DFT results

| Formula | System | Method | Remark | Segregation energy from the same defect in bulk CuAl2 (negative if bound) [eV] |
|---|---|---|---|---|
| diffusion of the interstitial H along the coincidence interface of Al-terminated θ-CuAl2(001) with TiN(001) | 1:4 heterointerface supercell, azimuthal angle 0°, misfit strain of 0.3% and 0.3% accommodated in TiN | r²SCAN | this method missed its lab check; an idealized interface | -0.47 |